tetragonal Hf3Ir5B2 [P4/mbm, #127], crystal structure from r2SCAN
functional: r2SCAN + Boltzmann transport with a constant mean free path
remark: this method missed its lab check; so anisotropic that a polycrystal's value can lie far from the mean; numerically unsure, as it hardly conducts in one direction
apparent carrier concentration from the magnitude of the mean Hall coefficient at 295 K: 0.115 ×10²² cm⁻³

B2 ZrRu [Pm-3m, #221], crystal structure from r2SCAN
functional: HSE06 + Boltzmann transport with a constant mean free path
remark: the same calculation in r2SCAN missed its lab check
apparent carrier concentration from the magnitude of the mean Hall coefficient at 295 K: 2.07 ×10²² cm⁻³
Hall-effect mobility at 295 K per nm of carrier mean free path: 1.54 cm²/(V s)